Simulation summary

Compound  System  Method  Remark  Result
OH* adlayer on Si-terminated ZrSi₂(021) (cell axes c < a < b)  0.92 nm² surface supercell  r2SCAN+rVV10//rev-vdW-DF2  not checked against measurements; the surface itself rearranges; may be far too high, as forms that rebuild the surface were set aside  integral formation energy per adsorbate at 15.3 nm⁻², H₂O(g)/H₂(g) references -1.22 eV; integral formation energy per adsorbate at 19.7 nm⁻², H₂O(g)/H₂(g) references -1.03 eV
adlayer of IrCp on Al/Ir-terminated IrAl(110)  1.79 nm² surface supercell  RPBE//rev-vdW-DF2  not checked against measurements  average formation energy per adsorbate at a coverage of 3.9 nm⁻², relative to bulk Ir and gas-phase CH₄ and H₂ 7.19 eV; average formation energy per adsorbate at a coverage of 4.5 nm⁻², relative to bulk Ir and gas-phase CH₄ and H₂ 7.58 eV; average formation energy per adsorbate at a coverage of 5.0 nm⁻², relative to bulk Ir and gas-phase CH₄ and H₂ 7.89 eV; average formation energy per adsorbate at a coverage of 5.6 nm⁻², relative to bulk Ir and gas-phase CH₄ and H₂ 8.17 eV
an adlayer of CN on Rh(211)  1.07 nm² cell  RPBE//rev-vdW-DF2  -  mean energy of formation per adspecies at a surface density of 0.9 nm⁻², relative to CH₄(g), NH₃(g) and H₂(g) 1.94 eV; mean energy of formation per adspecies at a surface density of 2.8 nm⁻², relative to CH₄(g), NH₃(g) and H₂(g) 1.97 eV; mean energy of formation per adspecies at a surface density of 3.7 nm⁻², relative to CH₄(g), NH₃(g) and H₂(g) 2.22 eV; mean energy of formation per adspecies at a surface density of 5.6 nm⁻², relative to CH₄(g), NH₃(g) and H₂(g) 2.42 eV; mean energy of formation per adspecies at a surface density of 7.5 nm⁻², relative to CH₄(g), NH₃(g) and H₂(g) 2.67 eV; mean energy of formation per adspecies at a surface density of 8.4 nm⁻², relative to CH₄(g), NH₃(g) and H₂(g) 2.82 eV
Ru(0001) slab with a CN adsorbate layer  1.02 nm² surface supercell  optB88-vdW//rev-vdW-DF2  -  mean energy of formation per adspecies at a surface density of 1.0 nm⁻², relative to CH₄(g), NH₃(g) and H₂(g) 1.68 eV; mean energy of formation per adspecies at a surface density of 2.0 nm⁻², relative to CH₄(g), NH₃(g) and H₂(g) 1.69 eV; mean energy of formation per adspecies at a surface density of 3.9 nm⁻², relative to CH₄(g), NH₃(g) and H₂(g) 1.73 eV; mean energy of formation per adspecies at a surface density of 4.9 nm⁻², relative to CH₄(g), NH₃(g) and H₂(g) 1.82 eV; mean energy of formation per adspecies at a surface density of 6.9 nm⁻², relative to CH₄(g), NH₃(g) and H₂(g) 1.98 eV; mean energy of formation per adspecies at a surface density of 7.9 nm⁻², relative to CH₄(g), NH₃(g) and H₂(g) 2.06 eV
an adlayer of atomic Si on Ni/Si-terminated NiSi(111)  1.16 nm² cell  RPBE//rev-vdW-DF2  not checked against measurements; at best metastable in rev-vdW-DF2  integral formation energy per adsorbate at 13.8 nm⁻², SiH₄(g)/H₂(g) references 0.07 eV; integral formation energy per adsorbate at 15.5 nm⁻², SiH₄(g)/H₂(g) references 0.17 eV
(CH₃)₃CN(ads) on tetragonal WSi₂(112), Si termination  1.66 nm² surface supercell  rev-vdW-DF2  not checked against measurements; lies above a mixture of thinner and denser layers in rev-vdW-DF2  mean energy of formation per adspecies at a surface density of 3.0 nm⁻², relative to CH₄(g), NH₃(g) and H₂(g) 2.10 eV
OH-covered Al-terminated θ-CuAl₂(001)  1.46 nm² surface supercell  RPBE//rev-vdW-DF2  not checked against measurements; the surface itself rearranges; lies above a mixture of thinner and denser layers in rev-vdW-DF2  integral formation energy per adsorbate at 5.5 nm⁻², H₂O(g)/H₂(g) references -1.12 eV; integral formation energy per adsorbate at 8.2 nm⁻², H₂O(g)/H₂(g) references -1.16 eV
adlayer of NiCp on Ni-terminated δ-Ni2Si(100) (axes b < a < c)  1.57 nm² surface supercell  optB88-vdW//rev-vdW-DF2  not checked against measurements  average formation energy per adsorbate at a coverage of 0.6 nm⁻², relative to bulk Ni and gas-phase CH₄ and H₂ 4.22 eV; average formation energy per adsorbate at a coverage of 1.3 nm⁻², relative to bulk Ni and gas-phase CH₄ and H₂ 4.23 eV; average formation energy per adsorbate at a coverage of 2.5 nm⁻², relative to bulk Ni and gas-phase CH₄ and H₂ 4.58 eV; average formation energy per adsorbate at a coverage of 3.2 nm⁻², relative to bulk Ni and gas-phase CH₄ and H₂ 4.75 eV; average formation energy per adsorbate at a coverage of 3.8 nm⁻², relative to bulk Ni and gas-phase CH₄ and H₂ 5.04 eV; average formation energy per adsorbate at a coverage of 4.5 nm⁻², relative to bulk Ni and gas-phase CH₄ and H₂ 5.28 eV